{"formula": "Hf3OsCu2", "sg": "P4/mmm, no. 123", "xc": "r²SCAN", "FM stabilisation energy against the most favourable competing order [meV per magnetic atom]": -12}